Computed values

We ran r2SCAN on C solute at the Σ19 (116)/[11̄0] symmetrical tilt grain boundary of bcc Mo (1 solute atom per 0.61 nm²) (remark: not checked against measurements) and found that its segregation energy to the free surface from an interstitial site in bulk molybdenum, solute left where cleavage leaves it (negative if bound) is -2.42 eV.